Computed values

Calculations on Bi₃Te₄ (R3̄m, No. 166) with vdW-DF-cx yield a magnetization M of 0.00 μB per atom.

Calculations on a (001)-oriented Ti₂MoCu surface (P4/nmm, No. 129) with r²SCAN yield a surface energy γ of 1.48 J/m^2.

Calculations on marcasite-type RuTe₂ with r2SCAN's bands fitted to HSE06's (with spin-orbit coupling) yield a band gap (+) or band overlap (−) of the band structure used, in HSE06 with SOC of 0.97 eV.

With r²SCAN, we obtain for TiGeO₄ (Cmmm, No. 65) an electronic part of the relative permittivity (εel) of 5.38, a min. optical phonon freq. (Γ point) of 117 1/cm, a highest Γ-point phonon frequency including LO–TO splitting of 826 1/cm, a lowest IR-active phonon frequency of 117 1/cm and a birefringence Δn at zero frequency of 5.64.

Calculations on RbTe₂O₆ (C2/m, No. 12) with DD-r2SCANH with spin-orbit coupling yield a calculated band gap of 3.13 eV.

With r²SCAN, we obtain for Sc₂N₄S (Fd3̄m, No. 227) a theoretical density of 4.03 g/cm^3, an E_compound − E_competing phases of 655 meV atom⁻¹, an E_coh of 5.01 eV/atom and a total density of states (TDOS) at EF of 0.25 per eV per atom.

Calculations on NaTlAl2(CN2)4 (P21212) with r²SCAN yield an incompressibility of 98 GPa.

With r²SCAN, we obtain for zinc-blende BeSe (F-43m) a theoretical density of 4.25 g/cm^3, an E_compound − E_competing phases of -939 meV atom⁻¹ and an E_coh of 4.10 eV/atom. Experimentally, it has a density of 4.315 g/cm³ (sphalerite) and a cohesive energy of 725 kJ/mol (heats of formation).

With r²SCAN, we obtain for Mg₂AgB₃ (P3̄m1, No. 164) a theoretical density of 4.46 g/cm^3, an E_compound − E_competing phases of 40 meV atom⁻¹, an E_coh of 4.29 eV/atom and a total density of states (TDOS) at EF of 0.22 per eV per atom.

Calculations on MgPo (F4̄3m, No. 216) with r²SCAN yield an incompressibility of 32 GPa.

With r²SCAN, we obtain for CsAu₂In₃ (P3̄m1, No. 164) an incompressibility of 31 GPa.

Calculations on Li2SiSb (P4/mmm) with r²SCAN yield a shear modulus of 25 GPa and a tensile modulus of 65 GPa.

With HSE06+D3, we obtain for ordered In₀.₅Ga₀.₅Te (R3m, No. 160) an E_form of -0.36 eV/atom.

With r²SCAN, we obtain for the (12-33) surface of Ca3Mg6SnGeSi3 (P63) (remark: may be polar) a surface energy γ of 0.97 J/m^2.

With r²SCAN, we obtain for MgGa₂SiAs₄ (P222₁, No. 17) (remark: the doped crystal may be unstable) an EPC constant λ at an n-type doping level of 0.1 electrons/atom (r2SCAN) of 0.72, a logarithmic average phonon frequency ω_log at a doping of 0.1 electrons per atom in r2SCAN of 11.7 meV, a superconducting critical temperature Tc at an electron doping of 0.1 per atom (anisotropic theory, r2SCAN) of 4.6 K and a r2SCAN superconducting transition temperature at a doping of 0.1 electrons per atom of 4.5 K.

With PBEsol, from the optical spectrum, we obtain for Be₁₂SiB₆ (Cm, No. 8) (wavelength: 633, thickness: 10) a Drude plasma frequency of 4.95 eV.